First-principles data

Crystal	Case	Method	Remark	Result
amorphous indium gallium zinc oxide with an atomic ratio of In:Ga:Zn = 1:3:6	O atom (bonded to 4 Zn; 3.25 Å from the defect) at interstitial H (charge -1; as a hydroxyl; nearest metals Zn at 2.6 Å, Zn at 2.7 Å, Zn at 2.9 Å, Ga at 3.0 Å and In at 3.2 Å)	r2SCAN	such values missed their lab check; a learned potential made the glass; it may ionize in a larger cell; metals trap two of the electrons, and in HSE06 such forms are almost never as stable as charge +1	nuclear quadrupole coupling constant C_Q of ¹⁷O 2.30 MHz; EFG asymmetry parameter η 0.17
amorphous In-Ga-Zn oxide (In:Ga:Zn = 4:1:1)	O atom (bonded to 3 In and 1 Zn; 2.61 Å from the defect) at an O vacancy holding one H (charge +1; as H on metal; the missing O was bonded to 3 In; nearest metals In at 2.1 Å, In at 2.3 Å, In at 2.5 Å, In at 3.1 Å and In at 3.2 Å)	r2SCAN	such values missed their lab check; a learned potential made the glass	nuclear quadrupole coupling constant C_Q of ¹⁷O 1.84 MHz; EFG asymmetry parameter η 0.79
amorphous In-Ga-Zn oxide (In:Ga:Zn = 2:3:1)	O atom (bonded to 3 In and 1 Zn; 3.75 Å from the defect) at an O vacancy with one H 6.0 Å away (charge -1; as H on metal; the missing O was bonded to 1 In and 2 Ga; the metals nearest to the vacant site are In at 2.0 Å, Zn at 2.3 Å, Ga at 2.5 Å, Ga at 3.0 Å and In at 3.1 Å)	HSE06 on r²SCAN geometries	such values missed their lab check; a learned potential made the glass; it may ionize in a larger cell; metals trap two of the electrons, and in HSE06 such forms are almost never as stable as charge +1	nuclear quadrupole coupling constant C_Q of ¹⁷O -2.74 MHz
amorphous Ga-Zn-O with Ga:Zn = 5:1	O atom (bonded to 2 Ga and 1 Zn; 2.77 Å from the defect) at interstitial H (charge -1; as H on metal; nearest metals Zn at 1.7 Å, Ga at 1.7 Å, Zn at 2.5 Å, Ga at 2.9 Å and Ga at 3.1 Å)	r2SCAN	such values missed their lab check; a learned potential made the glass; usually not the lowest form at this charge	nuclear quadrupole coupling constant C_Q of ¹⁷O 5.15 MHz; EFG asymmetry parameter η 0.50
amorphous indium gallium zinc oxide with an atomic ratio of In:Ga:Zn = 2:1:2	O atom (bonded to 1 In, 1 Ga and 1 Zn; 2.50 Å from the defect) at an O vacancy with one H 3.5 Å away (charge -1; as H on metal; the missing O was bonded to 1 In, 1 Ga and 1 Zn; the metals nearest to the vacant site are Zn at 1.7 Å, In at 1.9 Å, In at 2.4 Å, Zn at 3.3 Å and In at 3.4 Å)	LAK on r²SCAN geometries	such values missed their lab check; a learned potential made the glass; it may ionize in a larger cell; metals trap two of the electrons, and in HSE06 such forms are almost never as stable as charge +1	nuclear quadrupole coupling constant C_Q of ¹⁷O 4.04 MHz
amorphous In-Ga-Zn oxide (In:Ga:Zn = 1:2:1)	O atom (bonded to 2 In and 1 Ga; 2.97 Å from the defect) at interstitial H (charge -1; as a hydroxyl; nearest metals Ga at 2.4 Å, Ga at 2.5 Å, In at 3.1 Å, Ga at 3.3 Å and Ga at 3.3 Å)	LAK on r²SCAN geometries	such values missed their lab check; a learned potential made the glass; metals trap two of the electrons, and in HSE06 such forms are almost never as stable as charge +1; includes a lasting rearrangement of the glass	nuclear quadrupole coupling constant C_Q of ¹⁷O 4.99 MHz
amorphous In-Zn-O with In:Zn = 1:5	O atom (bonded to 2 In and 2 Zn; 3.08 Å from the defect) at an O vacancy holding one H (charge +1; as H on metal; the missing O was bonded to 2 In and 2 Zn; nearest metals Zn at 2.0 Å, In at 2.2 Å, Zn at 2.3 Å, In at 2.4 Å and In at 2.8 Å)	LAK on r²SCAN geometries	such values missed their lab check; a learned potential made the glass	nuclear quadrupole coupling constant C_Q of ¹⁷O 2.78 MHz
amorphous Ga-Zn-O with Ga:Zn = 1:2	O atom (bonded to 2 Ga and 1 Zn; 3.98 Å from the defect) at interstitial H (charge +1; as a hydroxyl; nearest metals Zn at 2.3 Å, Zn at 2.4 Å, Ga at 2.5 Å, Zn at 2.5 Å and Zn at 2.5 Å)	r2SCAN	such values missed their lab check; a learned potential made the glass	nuclear quadrupole coupling constant C_Q of ¹⁷O 5.80 MHz; EFG asymmetry parameter η 0.47
amorphous indium gallium zinc oxide with an atomic ratio of In:Ga:Zn = 2:1:3	O atom (bonded to 3 Zn; 2.30 Å from the defect) at interstitial H (charge +1; as a hydroxyl; nearest metals Ga at 2.4 Å, Zn at 2.6 Å, Zn at 2.7 Å, In at 2.7 Å and Ga at 3.0 Å)	HSE06 on r²SCAN geometries	such values missed their lab check; a learned potential made the glass	nuclear quadrupole coupling constant C_Q of ¹⁷O 3.74 MHz
amorphous In-Zn-O with In:Zn = 5:1	O atom (bonded to 4 In; 2.98 Å from the defect) at interstitial H (charge -1; as a hydroxyl; nearest metals Zn at 2.4 Å, In at 2.6 Å, In at 2.9 Å, In at 3.0 Å and In at 3.0 Å)	HSE06 on r²SCAN geometries	such values missed their lab check; a learned potential made the glass; the structure isn't a minimum in HSE06; it may ionize in a larger cell; metals trap two of the electrons, and in HSE06 such forms are almost never as stable as charge +1; includes a lasting rearrangement of the glass	nuclear quadrupole coupling constant C_Q of ¹⁷O -1.39 MHz
amorphous In-Ga oxide (In:Ga = 1:5)	O atom (bonded to 3 Ga; 3.52 Å from the defect) at an O vacancy holding two H (charge +2; as one H on metal and a hydroxyl; the missing O was bonded to 3 Ga; nearest metals Ga at 1.9 Å, Ga at 1.9 Å, Ga at 3.1 Å, Ga at 3.8 Å and Ga at 3.9 Å)	LAK on r²SCAN geometries	such values missed their lab check; a learned potential made the glass	nuclear quadrupole coupling constant C_Q of ¹⁷O 3.97 MHz
amorphous Ga-Zn-O with Ga:Zn = 1:1	O atom (bonded to 2 Ga and 1 Zn; 3.84 Å from the defect) at an O vacancy holding one H (charge +1; as H on metal; the missing O was bonded to 1 Ga and 3 Zn; nearest metals Zn at 2.0 Å, Zn at 2.0 Å, Ga at 2.1 Å, Zn at 2.1 Å and Ga at 3.2 Å)	LAK on r²SCAN geometries	such values missed their lab check; a learned potential made the glass	nuclear quadrupole coupling constant C_Q of ¹⁷O 4.40 MHz
amorphous In-Ga-O with In:Ga = 3:1	O atom (bonded to 2 In and 1 Ga; 3.26 Å from the defect) (the higher in coupling of 2 such) at two interstitial H from a split H2 (charge 0; as one H on metal and a hydroxyl; the metals nearest to either H are In at 1.9 Å, In at 2.4 Å, Ga at 2.4 Å, In at 2.5 Å and In at 2.9 Å)	r2SCAN	such values missed their lab check; a learned potential made the glass	nuclear quadrupole coupling constant C_Q of ¹⁷O 5.48 MHz; EFG asymmetry parameter η 0.30
amorphous In-Ga-O with In:Ga = 1:2	O atom (bonded to 3 In and 1 Ga; 2.67 Å from the defect) at interstitial H (charge -1; as H on metal; nearest metals Ga at 1.7 Å, In at 1.9 Å, Ga at 3.1 Å, Ga at 3.2 Å and In at 3.2 Å)	LAK on r²SCAN geometries	such values missed their lab check; a learned potential made the glass; usually not the lowest form at this charge; includes a lasting rearrangement of the glass	nuclear quadrupole coupling constant C_Q of ¹⁷O -1.43 MHz
amorphous indium gallium zinc oxide with an atomic ratio of In:Ga:Zn = 1:3:2	O atom (bonded to 2 Ga and 1 Zn at 1.84 to 1.90 Å), defect-free, melt-quenched sample 8	LAK on r²SCAN geometries	such values missed their lab check; a learned potential made the glass	nuclear quadrupole coupling constant C_Q of ¹⁷O 5.47 MHz
amorphous In-Zn-O with In:Zn = 2:1	O atom (bonded to 2 In and 2 Zn; 3.06 Å from the defect) at an O vacancy holding one H (charge +1; as H on metal; the missing O was bonded to 3 In; nearest metals In at 2.0 Å, In at 2.3 Å, In at 3.4 Å, In at 3.6 Å and In at 3.8 Å)	HSE06 on r²SCAN geometries	such values missed their lab check; a learned potential made the glass	nuclear quadrupole coupling constant C_Q of ¹⁷O 3.88 MHz
amorphous In-Zn-O with In:Zn = 1:1	O atom (bonded to 3 In and 2 Zn; 3.33 Å from the defect) at an O vacancy holding two H (charge 0; as two H on metals; the missing O was bonded to 3 In; nearest metals In at 1.9 Å, In at 2.3 Å, In at 2.4 Å, Zn at 3.2 Å and Zn at 3.3 Å)	r2SCAN	such values missed their lab check; a learned potential made the glass; includes a lasting rearrangement of the glass; the sign means little, as η is near 1	nuclear quadrupole coupling constant C_Q of ¹⁷O 0.73 MHz; EFG asymmetry parameter η 0.92
amorphous In-Ga-Zn oxide (In:Ga:Zn = 3:1:1)	O atom (bonded to 2 In and 1 Zn; 3.91 Å from the defect) at an O vacancy with one H 3.9 Å away (charge +1; as H on metal; the missing O was bonded to 1 In and 3 Zn; the metals nearest to the vacant site are Zn at 2.0 Å, Zn at 2.1 Å, Zn at 2.4 Å, In at 2.5 Å and In at 3.0 Å)	LAK on r²SCAN geometries	such values missed their lab check; a learned potential made the glass	nuclear quadrupole coupling constant C_Q of ¹⁷O 4.32 MHz
amorphous indium gallium zinc oxide with an atomic ratio of In:Ga:Zn = 3:2:1	O atom (bonded to 2 In and 1 Ga at 1.85 to 2.17 Å), defect-free, melt-quenched sample 6	LAK on r²SCAN geometries	such values missed their lab check; a learned potential made the glass	nuclear quadrupole coupling constant C_Q of ¹⁷O 4.64 MHz
amorphous In-Zn-O with In:Zn = 1:2	O atom (bonded to 1 In and 3 Zn; 3.69 Å from the defect) at interstitial H (charge +1; as a hydroxyl; nearest metals Zn at 2.2 Å, Zn at 2.5 Å, In at 2.6 Å, In at 2.6 Å and In at 2.8 Å)	LAK on r²SCAN geometries	such values missed their lab check; a learned potential made the glass	nuclear quadrupole coupling constant C_Q of ¹⁷O 2.09 MHz
glassy InGaZnO4	O atom (bonded to 2 In and 2 Zn; 2.59 Å from the defect) at an O vacancy holding one H (charge -1; as H on metal; the missing O was bonded to 1 In, 1 Ga and 1 Zn; nearest metals Ga at 1.7 Å, Zn at 1.7 Å, In at 2.4 Å, Ga at 2.6 Å and In at 2.9 Å)	LAK on r²SCAN geometries	such values missed their lab check; a learned potential made the glass; it may ionize in a larger cell; metals trap two of the electrons, and in HSE06 such forms are almost never as stable as charge +1	nuclear quadrupole coupling constant C_Q of ¹⁷O 1.30 MHz
amorphous indium gallium zinc oxide with an atomic ratio of In:Ga:Zn = 1:4:1	O atom (neighbours Ga at 1.88 Å (which has 4 O), Ga at 1.92 Å (4 O), Ga at 1.95 Å (5 O); 2.45 Å from the defect) at an O vacancy holding one H (charge -1; as H on metal; the missing O was bonded to 2 Ga and 1 Zn; nearest metals Ga at 1.3 Å, Ga at 1.7 Å, Zn at 2.1 Å, Ga at 3.0 Å and Ga at 3.5 Å)	LAK on r²SCAN geometries	such values missed their lab check; a learned potential made the glass; metals trap two of the electrons, and in HSE06 such forms are almost never as stable as charge +1	nuclear quadrupole coupling constant C_Q of ¹⁷O 5.57 MHz; EFG asymmetry parameter η 0.36
amorphous Ga-Zn-O with Ga:Zn = 2:1	O atom (bonded to 2 Ga and 2 Zn; 3.80 Å from the defect) at an O vacancy (charge +2; the missing O was bonded to 2 Ga and 1 Zn; nearest metals Zn at 1.9 Å, Ga at 2.5 Å, Ga at 2.8 Å, Ga at 2.8 Å and Ga at 3.2 Å)	LAK on r²SCAN geometries	such values missed their lab check; a learned potential made the glass	nuclear quadrupole coupling constant C_Q of ¹⁷O 1.64 MHz
amorphous In-Ga-O with In:Ga = 2:1	O atom (bonded to 3 In and 1 Ga at 2.00 to 2.29 Å), defect-free, melt-quenched sample 6	LAK on r²SCAN geometries	such values missed their lab check; a learned potential made the glass	nuclear quadrupole coupling constant C_Q of ¹⁷O 0.86 MHz
amorphous indium gallium zinc oxide with an atomic ratio of In:Ga:Zn = 5:1:3	O atom (bonded to 1 Ga and 3 Zn; 3.16 Å from the defect) at an O vacancy holding one H (charge +1; as H on metal; the missing O was bonded to 3 In and 1 Zn; nearest metals Zn at 1.9 Å, In at 2.1 Å, In at 2.2 Å, In at 2.8 Å and Zn at 3.0 Å)	r2SCAN	such values missed their lab check; a learned potential made the glass	nuclear quadrupole coupling constant C_Q of ¹⁷O 1.77 MHz; EFG asymmetry parameter η 0.80
amorphous indium gallium zinc oxide with an atomic ratio of In:Ga:Zn = 4:2:3	O atom (bonded to 2 In and 1 Ga; 3.62 Å from the defect) at an O vacancy holding one H (charge -1; as H on metal; the missing O was bonded to 2 In and 2 Zn; nearest metals In at 1.7 Å, In at 2.1 Å, Zn at 2.3 Å, Zn at 2.3 Å and In at 3.2 Å)	LAK on r²SCAN geometries	such values missed their lab check; a learned potential made the glass; metals trap two of the electrons, and in HSE06 such forms are almost never as stable as charge +1	nuclear quadrupole coupling constant C_Q of ¹⁷O -3.27 MHz